First-principles data

r2SCAN+rVV10 run on Pca2₁ HfO₂ with 6.25% Ti on the cation sites, ε_xx = ε_yy = -2% referred to the polar phase's (111) plane, this phase's own lowest-energy orientation, one SQS realization, Hf₃₀Ti₂O₆₄ finished: effective number of nearest neighbors of Ti = 6.3, average length of bonds to Ti = 2.020 Å, effective number of nearest neighbors of Hf = 6.8, average length of bonds to Hf = 2.115 Å, effective number of nearest neighbors of O = 3.4, average length of bonds to O = 2.106 Å